Calculated properties

We ran r2SCAN+SOC on a substitutional Hg impurity at the Ga site in Ti3Cu2Ga [#123] (1 of 4 replaced) and found that its density of electronic states g(E) within roughly 0.4 eV on either side of the Fermi level is 1.069 states/eV per atom. When the (10-10) face of Ti6In2O [#164] (20.3-Å-thick slab) is calculated with r2SCAN, the surface energy γ is 1.75 J m⁻². When the (100) surface of BaFeP [P4/nmm] (9.5 Å film) is calculated with HSE06, the density of electronic states g(E) within roughly 0.2 eV on either side of the Fermi level is 0.557 states/eV per atom. We ran PBEsol on Au3In4Sn2 [I-4m2] and found that its Hill shear modulus is 21.26 GPa, its polycrystalline Young's modulus (Hill) is 58.14 GPa, its stiffness matrix element C11 is 98.34 GPa, its stiffness matrix element C12 is 54.47 GPa, its stiffness matrix element C13 is 63.34 GPa and its stiffness matrix element C33 is 98.96 GPa.